DFT results

| compound | space group | case | method | remark | result |
|---|---|---|---|---|---|
| V2CS | R-3m | P atom occupying a S lattice site (P_S), 1 out of 7 | HSE06 hybrid DFT | - | electronic density of states near the Fermi level (within about 0.4 eV) 0.459 states/eV per atom |
| Hf4PtSe6Te4 | P3m1 | P atom occupying a Te lattice site (P_Te) (site 4 of 4), 8.33% P doping | rVV10 | - | electronic density of states near the Fermi level (within about 0.4 eV) 0.234 states/eV per atom |
| Zr2Cr3Si | P63/mmc | - | r2SCAN meta-GGA | - | electronic density of states near the Fermi level (within about 0.4 eV) 0.873 states/eV per atom |
| B2 ZrCo | Pm-3m | - | DFT (PBEsol) | not the ground state | electronic density of states near the Fermi level (within about 0.4 eV) 1.093 states/eV per atom; spin polarization near the Fermi level -2.36 %; largest single-site spin moment (m_max) 0.454 Bohr magnetons |
| D022 TaPd3 | - | - | SCAN+rVV10 | - | electronic density of states near the Fermi level (within about 0.4 eV) 0.358 states/eV per atom |
| iridium oxide (IrO2) | Pa-3 | Se atom occupying an O lattice site (Se_O), 1 out of 16 | TM | - | electronic density of states near the Fermi level (within about 0.4 eV) 0.574 states/eV per atom |
| Ti3TaGe2Si6 | C222 | neutral Ta antisite on the Ti site (Ta_Ti) (next to 4 Ge and 6 Si), periodic cell with 48 atoms | DFT-LDA | - | electronic density of states near the Fermi level (within about 0.4 eV) 0.291 states/eV per atom |
| Sc8Si3Te4Se | R-3m | - | r2SCAN meta-GGA | - | electronic density of states near the Fermi level (within about 0.4 eV) 0.331 states/eV per atom |
| U2CuAuSn2 | P-6m2 | - | MS-B86bl | - | electronic density of states near the Fermi level (within about 0.4 eV) 1.269 states/eV per atom; spin polarization near the Fermi level 43.64 %; largest single-site spin moment (m_max) 2.498 Bohr magnetons |
| Sr2Ag4SbAs3 | P-4m2 | neutral Sr vacancy (V_Sr), periodic cell with 30 atoms | r2SCAN meta-GGA | - | electronic density of states near the Fermi level (within about 0.4 eV) 0.318 states/eV per atom |
| tantalum niobium tungsten phosphide (TaNb2WP4) | Pmm2 | neutral N interstitial defect (N_i), periodic cell with 32 atoms | HSE12 | doubtful: the average over energy may be far from the value at the Fermi level itself, and can even change the other way | electronic density of states near the Fermi level (within about 0.4 eV) 0.243 states/eV per atom |
| Sr-Mg-Zn compound SrMg8Zn4 | C2/m | neutral interstitial Mg (Mg_i), periodic cell with 26 atoms | HSE06 hybrid DFT | - | electronic density of states near the Fermi level (within about 0.4 eV) 0.300 states/eV per atom |
| Y2Ni3Cu | P63/mmc | neutral Y vacancy, 36-atom cell | HSE06 hybrid DFT | - | electronic density of states near the Fermi level (within about 0.4 eV) 0.382 states/eV per atom |
| Pt5PdGe2Si | Cm | neutral Pt vacancy (V_Pt) (site 1 of 3), periodic cell with 27 atoms | r2SCAN meta-GGA | - | electronic density of states near the Fermi level (within about 0.4 eV) 0.213 states/eV per atom |
| hafnium antimonide (HfSb2) | P4/nmm | neutral Sb vacancy (V_Sb) (5-fold site), periodic cell with 24 atoms | r2SCAN meta-GGA | - | electronic density of states near the Fermi level (within about 0.4 eV) 0.369 states/eV per atom |
| Ge3Si11C2 | P1 | neutral Si vacancy (site 6 of 11), 32-atom cell | HSE06 hybrid DFT | - | electronic density of states near the Fermi level (within about 0.4 eV) 0.107 states/eV per atom |
| yttrium tungsten oxide (YWO4) | Cmmm | neutral O vacancy (V_O) (4-fold site), periodic cell with 24 atoms | HSE06 hybrid DFT | - | electronic density of states near the Fermi level (within about 0.4 eV) 0.010 states/eV per atom |
| RuNiAl12 | Amm2 | neutral Ni interstitial, 28-atom cell | HSEsol | - | electronic density of states near the Fermi level (within about 0.4 eV) 0.329 states/eV per atom |
| Hf3ZrS7Te | P3m1 | As atom occupying a S lattice site (As_S) (site 4 of 7), 1 out of 28 | r2SCAN+D3(BJ) | - | electronic density of states near the Fermi level (within about 0.4 eV) 0.163 states/eV per atom |
| Ti-Pd-Ag compound Ti3Pd4Ag | Pmma | Au atom occupying a Pd lattice site (Au_Pd) (site 2 of 2), 1 out of 16 | DFT (PBEsol) | - | electronic density of states near the Fermi level (within about 0.4 eV) 0.884 states/eV per atom; spin polarization near the Fermi level 4.20 %; net magnetic moment of the simulation cell (spin only) 2.841 Bohr magnetons; largest single-site spin moment (m_max) 0.326 Bohr magnetons |
| Y-Nb-Pd compound YNb2Pd9 | P4/mmm | - | DFT (PBEsol) | - | electronic density of states near the Fermi level (within about 0.4 eV) 0.885 states/eV per atom |
| Mg2YSnN | P4/mmm | - | r2SCAN meta-GGA | - | electronic density of states near the Fermi level (within about 0.4 eV) 0.069 states/eV per atom |
| Y6SnP2S3 | P-1 | - | optPBE-vdW | - | electronic density of states near the Fermi level (within about 0.4 eV) 0.314 states/eV per atom |
| Rh-Au-Zn compound RhAu2Zn3 | P4/mmm | - | HSE06 hybrid DFT | - | electronic density of states near the Fermi level (within about 0.4 eV) 0.204 states/eV per atom; modulus of rigidity (Hill average) 46.04 GPa; Hill-averaged Young's modulus 124.1 GPa; c11 183.4 GPa; c12 111.0 GPa; c13 118.6 GPa |